{"formula": "orthorhombic Cd2GaAsS2 (010) surface", "sg": "Cmc2_1", "xc": "r2SCAN+rVV10", "VBM depth below vacuum [eV]": 5.7}
{"formula": "monoclinic SnGeS2", "sg": "P2_1/c", "case": "temperature: 600, bands: hse06, carriers: electrons, doping: 19", "xc": "AMSET without the carriers' screening of phonons (r2SCAN's bands fitted to HSE06's, with spin-orbit coupling)", "μn at 600 K from AMSET [cm²/Vs]": 44, "second-best-axis μn at 600 K computed with AMSET [cm²/Vs]": 40, "ratio of POP to total scattering rate for electrons in the pristine crystal at T = 600 K [%]": 95, "polar optical phonon scattering rate of electrons in the pure crystal at 600 K [per ps]": 102.5, "μe (n = 10¹⁹ cm⁻³, 600 K, AMSET) [cm²/Vs]": 40, "electrical conductivity σ calculated with AMSET for 10¹⁹ cm⁻³ electron doping at 600 K [S/cm]": 64}